Relaxed structures from a DFT study of the reaction O-H* + SnMe(NMe2)3 → O-SnMe(NMe2)2* + HNMe2 (first ligand exchange) on hydroxylated α-Al2O3(0001), with 15.3 bridging OH per nm²

They can include metastable forms, forms that only their symmetry keeps from distorting, and reference structures, such as a clean host or a free molecule. Many lattices were held, and may come from another functional. Learned potentials proposed many of the starting structures, and made any amorphous part.

A slab (49 Al, 5 C, 35 H, 2 N, 84 O and 1 Sn atoms), relaxed in r2SCAN+rVV10 with the first 35 atoms held:
176
Lattice="12.5758 0 0 -6.2879 10.891 0 0 0 27.5" pbc="T T F"
Al 0.001 0 6
Al 8.085 1.556 6
Al 3.594 3.112 6
Al -0.897 4.668 6
Al 7.187 6.224 6
Al 2.696 7.78 6
Al -1.796 9.335 6
O 11.002 0.59 6.137
O 1.299 1.069 6.137
O 3.871 1.453 6.137
O 6.511 2.146 6.137
O 9.383 2.625 6.137
O -0.621 3.009 6.137
O 2.019 3.702 6.137
O 4.892 4.181 6.137
O 7.464 4.565 6.137
O -2.472 5.258 6.137
O 0.401 5.737 6.137
O 2.972 6.121 6.137
O 5.612 6.814 6.137
O -4.091 7.293 6.137
O -1.519 7.677 6.137
O 1.121 8.369 6.137
O 3.994 8.848 6.137
O 6.565 9.233 6.137
O -3.37 9.925 6.137
O -0.498 10.404 6.137
O 2.074 10.789 6.137
Al 5.391 1.038 7.002
Al 0.899 2.594 7.002
Al 8.984 4.149 7.002
Al 4.492 5.705 7.002
Al 0.001 7.261 7.002
Al -4.491 8.817 7.002
Al 3.594 10.373 7.002
Al 2.696 0.519 7.279
Al 10.78 2.075 7.279
Al 6.288 3.63 7.28
Al 1.797 5.187 7.279
Al -2.694 6.743 7.279
Al 5.39 8.299 7.279
Al 0.898 9.855 7.279
O 4.276 0.067 8.279
O 6.788 0.558 8.278
O 9.598 0.932 8.28
O -0.215 1.622 8.277
O 2.297 2.116 8.278
O 5.108 2.488 8.28
O 7.868 3.178 8.281
O 10.379 3.671 8.274
O 0.618 4.044 8.277
O 3.379 4.735 8.281
O 5.889 5.226 8.276
O 8.699 5.599 8.278
O -1.114 6.288 8.275
O 1.399 6.781 8.274
O 4.207 7.154 8.28
O 6.97 7.846 8.278
O -3.095 8.339 8.275
O -0.283 8.71 8.275
O 2.481 9.404 8.275
O 4.992 9.895 8.276
O -4.773 10.268 8.277
Al 0.003 0.002 9.147
Al -0.897 4.667 9.146
Al 7.187 6.222 9.147
Al 2.692 7.781 9.144
Al 8.084 1.553 9.154
Al 3.595 3.11 9.153
Al -1.795 9.332 9.152
Al 5.388 1.035 9.609
Al 0.899 2.6 9.609
Al 8.981 4.148 9.606
Al 4.485 5.704 9.608
Al -0.001 7.263 9.607
Al -4.489 8.82 9.605
Al 3.589 10.374 9.606
O -0.633 3.229 10.442
O -1.532 7.893 10.446
O 1.317 8.264 10.448
O 8.361 0.115 10.469
O 11.187 0.476 10.465
O 1.113 0.968 10.464
O 3.872 1.678 10.463
O 6.697 2.03 10.467
O 9.194 2.517 10.463
O 2.214 3.591 10.467
O 4.708 4.078 10.47
O 7.464 4.788 10.463
O -2.29 5.143 10.467
O 0.212 5.634 10.46
O 2.965 6.338 10.472
O 5.801 6.699 10.458
O 8.295 7.186 10.46
O 3.809 8.744 10.456
O 6.567 9.46 10.457
O -3.186 9.813 10.466
O -0.688 10.295 10.46
Al 2.7 0.518 11.382
Al 10.779 2.075 11.375
Al 6.293 3.625 11.383
Al 1.789 5.182 11.417
Al -2.698 6.739 11.374
Al 5.397 8.301 11.361
Al 0.892 9.843 11.396
Al 12.555 0.026 11.716
Al 8.065 1.566 11.725
Al 3.573 3.132 11.721
Al -0.908 4.681 11.709
Al 7.164 6.242 11.712
Al 2.68 7.786 11.701
Al -1.811 9.353 11.723
O 0.626 4.199 12.522
H -0.574 6.861 12.526
O 4.239 7.318 12.529
O -0.273 8.891 12.529
O 6.936 0.44 12.598
O 9.612 1.099 12.566
O -0.42 1.551 12.621
O 2.457 1.999 12.62
H 0.328 2.176 12.623
O 5.118 2.658 12.568
O 7.668 3.094 12.626
O -2.039 3.558 12.607
H 8.428 3.703 12.645
O 6.055 5.107 12.623
H 3.935 5.273 12.632
O 8.707 5.773 12.571
O -1.304 6.221 12.617
O 1.558 6.682 12.619
O 6.767 7.768 12.619
O -2.945 8.219 12.6
H 7.524 8.381 12.637
O 2.285 9.293 12.647
O 5.15 9.776 12.608
O -4.77 10.44 12.567
O -2.224 10.876 12.626
H 4.833 0.583 12.651
O 3.183 4.653 12.651
H 3.038 9.912 12.663
H 7.25 0.124 13.449
H 2.89 1.692 13.422
H -1.615 3.253 13.415
H 6.504 4.796 13.415
H 4.464 7.57 13.423
H -2.548 7.959 13.436
H 5.586 9.471 13.41
H 9.776 1.38 13.466
H 5.281 2.937 13.47
H 0.811 4.312 13.486
H 8.843 6.091 13.464
H -0.027 8.77 13.475
H -4.609 10.731 13.465
Sn 1.656 6.636 14.57
H -1.106 5.037 14.928
H 4.29 6.255 15.086
H -1.426 7.115 15.102
N 0.378 8.186 15.116
N 0.963 4.777 15.152
H 1.956 9.559 15.303
H 2.92 4.065 15.404
H 3.881 7.973 15.384
C 3.556 6.939 15.515
H -0.607 3.466 15.578
C -0.399 4.548 15.604
H -1.56 8.811 15.607
H 1.644 2.891 15.748
C -0.936 7.907 15.674
C 1.021 9.295 15.806
H 0.363 10.177 15.772
C 1.929 3.948 15.853
H -0.595 4.889 16.634
H 3.45 6.738 16.583
H -0.915 7.602 16.734
H 2.001 4.164 16.933
H 1.235 9.094 16.87
